| compound | space group | system | functional | work function Φ [eV] |
|---|---|---|---|---|
| Ta-Au-Al compound Ta2AuAl3 | P63/mmc, #194 | (11-20) facet | DFT-r2SCAN | 4.53 |
| terbium copper silicide (TbCuSi2) | Cmcm, #63 | (150) facet | DFT-r2SCAN | 4.09 |